Calculated properties

Formula	Case	Method	Bader charge of Cu (ground state) [e]	Bader charge of Cu (with the core hole, counting its charge) [e]
clean Cu(111) surface	surface Cu atom (bonded to 9 Cu, and to Cl and Ta of the adsorbate; 0.1 Å above the adsorbate-free surface's top heavy atom) beside intact adsorbed TaCl5, areal coverage of 1.14 per square nanometer	r2SCAN on r2SCAN+rVV10 geometries	0.07	0.58